When Ta$_2$VPtN (P4/mmm, tetragonal) is calculated with r2SCAN, the net magnetization is 0.0 μB per atom.

We ran r2SCAN+U on K$_6$CuSi$_2$O$_8$ (P$\bar{1}$, triclinic) and found that its electric field gradient (EFG) V$_{zz}$ at copper nuclei is -3.23 ×10²¹ V/m², its η$_Q$(Cu) is 0.69, its magnitude of e²qQ/h at the Cu site is 17.2 MHz, its frequency of the uppermost Cu NQR line is 9.26 MHz, its electric field gradient (EFG) V$_{zz}$ at silicon nuclei is 2.76 ×10²¹ V/m² and its η$_Q$(Si) is 0.40.